DFT results

CuGaSiSe4 [I-4, tetragonal] | r2SCAN | powder SHG coefficient: 37.8 pm/V | largest second-harmonic generation d coefficient for all-parallel polarisations: 51.7 pm/V | Miller δ: 0.141 pm/V
BiSiF7 [P21, monoclinic] | r2SCAN | powder SHG coefficient: 0.19 pm/V | largest second-harmonic generation d coefficient for all-parallel polarisations: 0.32 pm/V | Miller δ: 0.066 pm/V
LaCuO3 [Ama2] | r2SCAN | powder SHG coefficient: 52.1 pm/V | largest second-harmonic generation d coefficient for all-parallel polarisations: 87.4 pm/V | Miller δ: 0.378 pm/V
Ba2MgAsP [Cmc21, orthorhombic] | r2SCAN | powder SHG coefficient: 11.4 pm/V | largest second-harmonic generation d coefficient for all-parallel polarisations: 20.2 pm/V | Miller δ: 0.037 pm/V
YCuTe2 [P3m1, trigonal] | r2SCAN | powder SHG coefficient: 49.3 pm/V | largest second-harmonic generation d coefficient for all-parallel polarisations: 61.5 pm/V | Miller δ: 0.053 pm/V
GaIrS [Pmn21, orthorhombic] | r2SCAN | powder SHG coefficient: 138 pm/V | largest second-harmonic generation d coefficient for all-parallel polarisations: 310 pm/V | Miller δ: 0.033 pm/V
Bi4V2O11 [Cm, monoclinic] | r2SCAN | powder SHG coefficient: 7.84 pm/V | largest second-harmonic generation d coefficient for all-parallel polarisations: 10.1 pm/V | Miller δ: 0.084 pm/V
K5Nb(CN)8 [I-4, tetragonal] | r2SCAN | powder SHG coefficient: 0.52 pm/V | largest second-harmonic generation d coefficient for all-parallel polarisations: 0.71 pm/V | Miller δ: 0.079 pm/V
HfZrSeS5 [Pm] | r2SCAN | powder SHG coefficient: 42.0 pm/V | largest second-harmonic generation d coefficient for all-parallel polarisations: 97.7 pm/V | Miller δ: 0.163 pm/V
NaAlO2 [P41212] | r2SCAN | powder SHG coefficient: 0.00 pm/V | largest second-harmonic generation d coefficient for all-parallel polarisations: 0.00 pm/V
Ba2NbO(PO4)2F [P21] | r2SCAN | powder SHG coefficient: 0.52 pm/V | largest second-harmonic generation d coefficient for all-parallel polarisations: 0.90 pm/V | Miller δ: 0.072 pm/V
SrCaB5O9Cl·H2O [P1, triclinic] | r2SCAN | powder SHG coefficient: 0.90 pm/V | largest second-harmonic generation d coefficient for all-parallel polarisations: 1.39 pm/V | Miller δ: 0.164 pm/V
Ba2Cu2TeSF2 [P4mm, tetragonal] | r2SCAN | powder SHG coefficient: 4.18 pm/V | largest second-harmonic generation d coefficient for all-parallel polarisations: 4.96 pm/V | Miller δ: 0.043 pm/V
CAs2O5 [P1, triclinic] | r2SCAN | powder SHG coefficient: 2.63 pm/V | largest second-harmonic generation d coefficient for all-parallel polarisations: 5.38 pm/V | Miller δ: 0.221 pm/V
GeB4O7 [Pmn21] | r2SCAN | powder SHG coefficient: 1.38 pm/V | largest second-harmonic generation d coefficient for all-parallel polarisations: 1.73 pm/V | Miller δ: 0.086 pm/V
La3AgGeS7 [P63, hexagonal] | r2SCAN | powder SHG coefficient: 5.20 pm/V | largest second-harmonic generation d coefficient for all-parallel polarisations: 5.87 pm/V | Miller δ: 0.028 pm/V
SrAu2GeSe4 [I222, orthorhombic] | r2SCAN | powder SHG coefficient: 24.2 pm/V | largest second-harmonic generation d coefficient for all-parallel polarisations: 33.1 pm/V | Miller δ: 0.088 pm/V
B2AsP [I-42d, tetragonal] | r2SCAN | powder SHG coefficient: 10.6 pm/V | largest second-harmonic generation d coefficient for all-parallel polarisations: 14.5 pm/V | Miller δ: 0.020 pm/V
Na3MoO3F3 [R3, rhombohedral] | r2SCAN | powder SHG coefficient: 1.20 pm/V | largest second-harmonic generation d coefficient for all-parallel polarisations: 2.16 pm/V | Miller δ: 0.399 pm/V
Na4Ga3Si3O12Cl sodalite | r2SCAN | powder SHG coefficient: 0.65 pm/V | largest second-harmonic generation d coefficient for all-parallel polarisations: 0.88 pm/V | refr. index: 1.53 | Miller δ: 0.268 pm/V
TbAl3(BO3)4 [R32] | r2SCAN | powder SHG coefficient: 1.28 pm/V | largest second-harmonic generation d coefficient for all-parallel polarisations: 1.85 pm/V | Miller δ: 0.140 pm/V
K2Be2Si6O15 [Cmc21, orthorhombic] | r2SCAN | powder SHG coefficient: 0.08 pm/V | largest second-harmonic generation d coefficient for all-parallel polarisations: 0.14 pm/V | Miller δ: 0.033 pm/V
Ba3Sr4(BO3)3F5 [P63mc] | r2SCAN | powder SHG coefficient: 0.27 pm/V | largest second-harmonic generation d coefficient for all-parallel polarisations: 0.32 pm/V | Miller δ: 0.043 pm/V
Sr3C3Te [P-6m2, hexagonal] | r2SCAN | powder SHG coefficient: 7.28 pm/V | largest second-harmonic generation d coefficient for all-parallel polarisations: 10.5 pm/V | Miller δ: 0.085 pm/V